SnPbK₂Br₆ (space group P4/mmm, No. 123) was studied in PET-OMat-S (machine-learned potential), where its lowest optical phonon at the zone centre (negative if imaginary) equals -52.29 cm⁻¹. Within PBEsol, a 2D slab of germanium monotelluride is found to have a lowest optical phonon at the zone centre (negative if imaginary) of 52.28 cm⁻¹. Within PBEsol, ordered Ge₀.₂₅Si₀.₇₅ (space group P4̄m2, No. 115) ((100) plane strained biaxially by +2.4%) is found to have a lowest optical phonon at the zone centre (negative if imaginary) of 122.4 cm⁻¹. Within PET-OMat-S (machine-learned potential), NiCoRuSi₆ (space group I4mm, No. 107) is found to have a lowest optical phonon at the zone centre (negative if imaginary) of 116.4 cm⁻¹. Within r²SCAN, AgRbI₂ (space group P3̄m1, No. 164) is found to have a lowest optical phonon at the zone centre (negative if imaginary) of 39.57 cm⁻¹. Within CHGNet 0.3.0 (machine-learned potential), AlBNAs (space group R3m, No. 160) ((0001) plane strained biaxially by -1.5%) is found to have a lowest optical phonon at the zone centre (negative if imaginary) of 126.1 cm⁻¹. ordered Ta₀.₅Nb₀.₅P (space group Imm2, No. 44) (ε_biax = +2.4% in the (010) plane, all other strains zero) was studied in r²SCAN, where its lowest optical phonon at the zone centre (negative if imaginary) equals 149.8 cm⁻¹. GaAlNP (space group R3m) was studied in PET-OMat-S (machine-learned potential), where its lowest optical phonon at the zone centre (negative if imaginary) equals 116.3 cm⁻¹. Within PET-MAD-S 1.6 (machine-learned potential), SnPb₃ (space group P4̄m2, No. 115) is found to have a lowest optical phonon at the zone centre (negative if imaginary) of 13.58 cm⁻¹. wurtzite cadmium sulphide ((0001) plane strained biaxially by +3%) was studied in CHGNet 0.3.0+D3(BJ) (machine-learned potential), where its lowest optical phonon at the zone centre (negative if imaginary) equals 19.70 cm⁻¹. Within SevenNet-l3i5 (machine-learned potential), ordered In₀.₅Al₁.₅O₃ (space group Cm, No. 8) is found to have a lowest optical phonon at the zone centre (negative if imaginary) of 84.80 cm⁻¹. Al2Ga2SbBi3 (space group Pm) was studied in MACE-MPA-0 (machine-learned potential) (remark: doubtful: it relaxed to a cell whose proportions differ from the given one's by over 8%), where its lowest optical phonon at the zone centre (negative if imaginary) equals 29.42 cm⁻¹. Within SevenNet-l3i5 (machine-learned potential), NbCs₃O₈ (space group I4̄2m, No. 121) is found to have a lowest optical phonon at the zone centre (negative if imaginary) of 33.47 cm⁻¹. Within PET-OMat-S+D3(BJ) (machine-learned potential), Cs2CaZnBr6 (space group Fm-3m) is found to have a lowest optical phonon at the zone centre (negative if imaginary) of 16.02 cm⁻¹. Within PBEsol, AgRb₂I₃ (space group P3̄m1, No. 164) is found to have a lowest optical phonon at the zone centre (negative if imaginary) of 33.30 cm⁻¹, a mean electronic relative permittivity of 3.880, a long-wavelength refractive index (mean over directions) of 1.970 and a birefringence (extraordinary less ordinary index) of -0.108. ordered CdSe₀.₅S₀.₅ (space group P4̄m2, No. 115) ((001) plane strained biaxially by -0.75%) was studied in SevenNet-0 (machine-learned potential), where its lowest optical phonon at the zone centre (negative if imaginary) equals 45.39 cm⁻¹.